Compound, Case, Theory, Remark, Result
m-zirconium dioxide, "Sc–Ge complex (Sc_Zr–Ge_Zr), charge -1", r2SCAN, "such values missed their lab check, which had only other elements", "defect-induced change in the 3d binding energy of one zirconium atom 3.0 Å from the center of the defect (initial-state model, relative to the perfect crystal) -0.34 eV; defect-induced change in the 3d binding energy of one zirconium atom 4.0 Å from the center of the defect (initial-state model, relative to the perfect crystal) -0.35 eV; defect-induced change in the 3d binding energy of one zirconium atom 4.3 Å from the center of the defect (initial-state model, relative to the perfect crystal) -0.18 eV"
zircon-type ZrSiO4, "vacancy–P complex (V_O–P_Si), charge -3", r2SCAN, "such values missed their lab check, which had only other elements", "defect-induced change in the 3d binding energy of one zirconium atom 2.6 Å from the center of the defect (initial-state model, relative to the perfect crystal) -1.65 eV; defect-induced change in the 3d binding energy of one zirconium atom 2.9 Å from the center of the defect (initial-state model, relative to the perfect crystal) -1.91 eV; defect-induced change in the 3d binding energy of one zirconium atom 3.1 Å from the center of the defect (initial-state model, relative to the perfect crystal) -1.13 eV; defect-induced change in the 3d binding energy of one zirconium atom 3.9 Å from the center of the defect (initial-state model, relative to the perfect crystal) -1.35 eV; defect-induced change in the 3d binding energy of one zirconium atom 4.0 Å from the center of the defect (initial-state model, relative to the perfect crystal) -1.60 eV"